DFT results

Crystal  Symmetry  System  Method  Remark  Result  experimental value
monoclinic tellurium(IV) oxide  #15  at 300 kelvin  r2SCAN+rVV10  -  κ_ph 6.3 W/m·K; monoisotopic lattice thermal conductivity 6.4 W/m·K; lattice thermal conductivity κ_L for 100 nm grains 4.4 W/m·K; lattice thermal diffusivity 3.0 mm²/s; isochoric heat capacity Cv 2.07 MJ/(m³ K); heat-capacity-weighted anharmonic phonon linewidth as a percentage of frequency 1.9  TeO2 (paratellurite, P41212): thermal conductivity = 3 W/(m K) (single crystal)
monoclinic Ca2Sb2O2Se3  #12  -  HSE06+SOC  -  intrinsic conductivity per unit relaxation time (σ/τ) at T = 300 K 1e-05 ×10¹⁸ per Ω m s; intrinsic conductivity per unit relaxation time (σ/τ) at T = 600 K 0.013 ×10¹⁸ per Ω m s; intrinsic conductivity per unit relaxation time (σ/τ) at T = 900 K 0.19 ×10¹⁸ per Ω m s  -
trigonal molybdenum sulfoselenide  #164  -  r2SCAN+rVV10  -  volume per atom 19 Å^3/atom  -
chalcopyrite silver thioaluminate  -  holes  r2SCAN+SOC  -  S at carrier concentration 1e+18 cm⁻³ and T = 600 K 801 μV/K; S at carrier concentration 1e+19 cm⁻³ and T = 600 K 603 μV/K; S at carrier concentration 1e+20 cm⁻³ and T = 600 K 404 μV/K; S at carrier concentration 1e+21 cm⁻³ and T = 600 K 204 μV/K  -
monoclinic CaFeO2Cl  #12  at 300 kelvin  r2SCAN+U  -  median mean free path Λ of thermal energy carriers 20 nm; median speed of heat-carrying phonons 2.9 km/s; κ-weighted median phonon relaxation time 6.3 ps  -
ZnGeN2  I-42d  at 600 K  r2SCAN meta-GGA  -  a-axis κ_ph within one 100 nm crystallite 12 W/m·K; κ_L ∥ b (within one 100 nm grain) 12 W/m·K; κ_L ∥ c (within one 100 nm grain) 13 W/m·K  -
monoclinic Ce4B2N5  #12  -  r2SCAN meta-GGA  -  net magnetic moment μ 0.0 μB per atom  -
trigonal LaRhTeO6  #163  at 600 kelvin  r2SCAN meta-GGA  -  phonon thermal conductivity along the a axis 4.5 W/m·K; LTC along the b-axis 4.5 W/m·K; κ_L along c 3.1 W/m·K  -
tetragonal HfSnO4  #109  -  r2SCAN meta-GGA  -  Hf root mean square displacement (1D RMSD) at 298 K 0.060 Å; Sn root mean square displacement (1D RMSD) at 298 K 0.055 Å; O root mean square displacement (1D RMSD) at 298 K 0.074 Å  -
tetragonal calcium hexafluoroarsenate  #115  holes  HSE06+SOC  The holes are so heavy that they may hop rather than move in bands, which the calculation assumes  S at carrier concentration 1e+18 cm⁻³ and T = 600 K 845 μV/K; S at carrier concentration 1e+19 cm⁻³ and T = 600 K 647 μV/K; S at carrier concentration 1e+20 cm⁻³ and T = 600 K 448 μV/K; S at carrier concentration 1e+21 cm⁻³ and T = 600 K 252 μV/K  -
monoclinic K3GaO3  #12  -  HSE06 hybrid DFT  -  optical permittivity ε_opt 2.65; refractive index 1.63; optical birefringence 0.060; sub-bandgap reflectance 0.057; electronic polarizability α_e 10.5 Å³ per formula unit  -
orthorhombic GaSnO(BO3)  #62  at 600 kelvin  r2SCAN meta-GGA  -  cubic force at classical thermal amplitudes (% of harmonic) 19; four-phonon scattering as a percentage of all scattering of heat-carrying phonons 10; percent of lattice heat conduction due to interband phonon tunneling 16  -